Al1 La1 Li2 Te4 (space group No. 10); r2SCAN meta-GGA (remark: doubtful); relative permittivity εr (electronic contribution, averaged over directions): 8.923; long-wavelength index of refraction (isotropic average): 2.987
Ca2 Cd1 S3 (space group No. 71); r2SCAN meta-GGA (remark: doubtful); relative permittivity εr (electronic contribution, averaged over directions): 5.579; long-wavelength index of refraction (isotropic average): 2.362
Cs2PoBr2Cl4 (space group I4/mmm); DFT (PBEsol); relative permittivity εr (electronic contribution, averaged over directions): 3.531; long-wavelength index of refraction (isotropic average): 1.879; optical birefringence (extraordinary minus ordinary): 0.085
Cs1 F6 Fr2 Sc1 (space group No. 87); EV93; relative permittivity εr (electronic contribution, averaged over directions): 2.331; long-wavelength index of refraction (isotropic average): 1.527; optical birefringence (extraordinary minus ordinary): 0.006
Ag2 C4 K1 N4 Na1 (space group No. 10); GAM; relative permittivity εr (electronic contribution, averaged over directions): 2.453; long-wavelength index of refraction (isotropic average): 1.566
Bi1 La1 Na2 S2 Te2 (space group No. 10); r2SCAN meta-GGA; relative permittivity εr (electronic contribution, averaged over directions): 7.244; long-wavelength index of refraction (isotropic average): 2.692
As2 Li2 Mg1 Zn1 (space group No. 115), 1/1 superlattice; DFT (PBEsol) (remark: doubtful); relative permittivity εr (electronic contribution, averaged over directions): 10.24; lattice thermal conductivity (κxx + κyy + κzz)/3 at room temperature: 5.204 W/(m K); κL (⊥ c, 300 K): 5.574 W/(m K); lattice thermal conductivity parallel to c (300 K): 4.464 W/(m K); direction-averaged lattice contribution to the thermal conductivity at room temperature with every element isotopically pure: 5.355 W/(m K); long-wavelength index of refraction (isotropic average): 3.199
Al2 Na2 Po3 Te1 (space group No. 42); DFT (PBEsol) (remark: doubtful); relative permittivity εr (electronic contribution, averaged over directions): 9.940; long-wavelength index of refraction (isotropic average): 3.153
F2 N2 O6 Ti1 (space group No. 147); r2SCAN meta-GGA; relative permittivity εr (electronic contribution, averaged over directions): 3.572; long-wavelength index of refraction (isotropic average): 1.890; optical birefringence (extraordinary minus ordinary): -0.305
Te2 Tl1 Y1 (space group No. 166); DFT (PBEsol) (remark: doubtful); relative permittivity εr (electronic contribution, averaged over directions): 10.72; long-wavelength index of refraction (isotropic average): 3.275
CaGaAsO (space group P63mc); DFT-LDA; relative permittivity εr (electronic contribution, averaged over directions): 8.665; long-wavelength index of refraction (isotropic average): 2.944; optical birefringence (extraordinary minus ordinary): -0.844
Al1 Au1 S2 (space group No. 15), (001) plane strained biaxially by +1.5%, remaining dimensions unchanged; DFT (PBEsol) (remark: doubtful); relative permittivity εr (electronic contribution, averaged over directions): 9.067; long-wavelength index of refraction (isotropic average): 3.011